With PBEsol, we obtain for TiMoP in Pmmn a v_L (polycrystal) of 6.966 km/s, a polycrystalline transverse sound velocity of 3.659 km/s and a θ_D from elastic constants of 500.9 K.
Calculations on Rb6Cs2Te3Se in Fmm2, orthorhombic with PBEsol yield a v_L (polycrystal) of 2.404 km/s, a polycrystalline transverse sound velocity of 1.245 km/s and a θ_D from elastic constants of 113.0 K.
With SevenNet-0 (machine-learned potential), we obtain for ZnSr3O in Pm-3m, cubic a v_L (polycrystal) of 4.020 km/s, a polycrystalline transverse sound velocity of 2.156 km/s and a θ_D from elastic constants of 236.8 K.
With LDA, we obtain for SnCd3Se4 in Pm-3m, cubic a v_L (polycrystal) of 4.072 km/s, a polycrystalline transverse sound velocity of 2.147 km/s and a θ_D from elastic constants of 253.8 K.
Calculations on ZnCdK2F6 in Fm-3m, cubic with PET-MAD-S 1.6 (machine-learned potential) yield a v_L (polycrystal) of 5.202 km/s, a polycrystalline transverse sound velocity of 2.629 km/s and a θ_D from elastic constants of 356.7 K.
Calculations on Cu2Lu2Sr2Se3S3 in Cm, monoclinic with HSE03 yield a v_L (polycrystal) of 3.919 km/s, a polycrystalline transverse sound velocity of 2.166 km/s and a θ_D from elastic constants of 253.8 K.
With HISS, we obtain for Zn2BeHgS2Se2 in P2, monoclinic a v_L (polycrystal) of 4.613 km/s, a polycrystalline transverse sound velocity of 2.445 km/s and a θ_D from elastic constants of 295.3 K.
With r2SCAN, we obtain for Y10PN in P2/m, monoclinic a v_L (polycrystal) of 4.225 km/s, a polycrystalline transverse sound velocity of 2.324 km/s and a θ_D from elastic constants of 250.2 K.
With PBEsol, we obtain for AuAgPt8 in P2/m, monoclinic a v_L (polycrystal) of 4.082 km/s, a polycrystalline transverse sound velocity of 1.754 km/s and a θ_D from elastic constants of 237.5 K.
With PET-OMAD-S (machine-learned potential), we obtain for Ru2HfSi in Fm-3m, cubic a v_L (polycrystal) of 5.740 km/s, a polycrystalline transverse sound velocity of 3.124 km/s and a θ_D from elastic constants of 427.2 K.
Calculations on HfS2 in Fd-3m with PET-OMAD-S (machine-learned potential) yield a v_L (polycrystal) of 3.712 km/s, a polycrystalline transverse sound velocity of 2.198 km/s and a θ_D from elastic constants of 258.3 K.
Calculations on Ti5Ag in Cmmm with PBEsol yield a v_L (polycrystal) of 5.362 km/s, a polycrystalline transverse sound velocity of 2.403 km/s and a θ_D from elastic constants of 316.3 K.